First-principles data

formula  case  functional  remark  average ion-clamped dielectric constant ε∞
tetragonal (P42/nmc) phase of Hf0.5Zr0.5O2 doped with Cd on 6.25% of cation sites, with 3.12% of the O sites vacant for charge compensation  σ = 0, single SQS configuration, Hf15Zr15Cd2O62  HSE06 hybrid DFT  not checked against measurements; the tetragonal cell is distorted, and is tetragonal only on average  4.52
P21/c HfO2 with 18.8% of the cations replaced by Sm, charge-balanced by O vacancies at 4.69% site concentration  σ = 0, single SQS configuration, Hf26Sm6O61  HSE06 hybrid DFT  not checked against measurements  4.15
polar orthorhombic (Pca21) HfO2 with Lu on 6.25% of the cation sites and Nb on 6.25% of the cation sites  stress-free, one quasi-random Hf28Lu2Nb2O64 cell  DFT (PBEsol)  not checked against measurements  5.24
tetragonal (P42/nmc) phase of HfO2 doped with Gd on 6.25% of cation sites, with 1.56% of the O sites vacant for charge compensation  epitaxially strained to the (001) plane of the polar phase at +2% biaxial strain, in its own lowest-energy orientation, single Hf30Gd2O63 SQS  r2SCAN meta-GGA  not checked against measurements; the tetragonal cell is distorted, and is tetragonal only on average  4.52
P21/c Hf0.5Zr0.5O2 with 6.25% of the cations replaced by Al, charge-balanced by O vacancies at 1.56% site concentration  epitaxially strained to the (111) plane of the polar phase at +1% biaxial strain, in its own lowest-energy orientation, single Hf15Zr15Al2O63 SQS  r2SCAN meta-GGA  not checked against measurements; the monoclinic phase is strongly distorted  4.59
tetragonal (P42/nmc) phase of Hf0.5Zr0.5O2 doped with Sb on 12.5% of cation sites, with 3.12% of the O sites vacant for charge compensation  σ = 0, single SQS configuration, Hf14Zr14Sb4O62  r2SCAN meta-GGA  not checked against measurements; the tetragonal cell is distorted, and is tetragonal only on average  5.06
tetragonal (P42/nmc) phase of ZrO2 doped with Cr on 12.5% of cation sites, with 3.12% of the O sites vacant for charge compensation  σ = 0, single SQS configuration, Zr28Cr4O62  r²SCAN+rVV10  not checked against measurements; the tetragonal cell is distorted, and is tetragonal only on average  5.17
P21/c ZrO2 with 6.25% of the cations replaced by Ca, charge-balanced by O vacancies at 3.12% site concentration  σ = 0, single SQS configuration, Zr30Ca2O62  DFT (PBEsol)  not checked against measurements  5.14
P21/c ZrO2 with 9.38% of the cations replaced by Ni, charge-balanced by O vacancies at 4.69% site concentration  σ = 0, single SQS configuration, Zr29Ni3O61  r2SCAN meta-GGA  not checked against measurements  4.79
tetragonal (P42/nmc) phase of Hf0.5Zr0.5O2 doped with La on 12.5% of cation sites, with 3.12% of the O sites vacant for charge compensation  epitaxially strained to the (111) plane of the polar phase at -2% biaxial strain, in its own lowest-energy orientation, single Hf14Zr14La4O62 SQS  DFT-LDA  not checked against measurements; the tetragonal cell is distorted, and is tetragonal only on average  5.28
P21/c Hf0.5Zr0.5O2 with 3.12% of the cations replaced by Sc and 3.12% by Ta  σ = 0, single SQS configuration, Hf15Zr15ScTaO64  r²SCAN+rVV10  not checked against measurements  4.76
tetragonal (P42/nmc) phase of Hf0.5Zr0.5O2 doped with Y on 6.25% of cation sites, with 1.56% of the O sites vacant for charge compensation  σ = 0, single SQS configuration, Hf15Zr15Y2O63  DFT-LDA  not checked against measurements  5.34
tetragonal (P42/nmc) phase of ZrO2 doped with Ba on 3.12% of cation sites, with 1.56% of the O sites vacant for charge compensation  epitaxially strained to the (001) plane of the polar phase at -1% biaxial strain, in its own lowest-energy orientation, single Zr31BaO63 SQS  DFT (PBEsol)  not checked against measurements  5.52
Hf0.5Zr0.5O2:Ga (Pca2₁, 18.8% cation-site substitution, 4.69% of O sites vacant for charge balance)  σ = 0, single SQS configuration, Hf13Zr13Ga6O61  r²SCAN+rVV10  not checked against measurements  4.69
P21/c HfO2 with 3.12% of the cations replaced by Lu and 3.12% by Nb  σ = 0, single SQS configuration, Hf30LuNbO64  DFT-LDA  not checked against measurements  5.04
tetragonal P42/nmc phase of ZrO2 with La (3.12% of cation sites) and Gd (3.12% of cation sites), charge-balanced by vacancies on 1.56% of the O sublattice  σ = 0, single SQS configuration, Zr30LaGdO63  DFT-LDA  not checked against measurements  5.53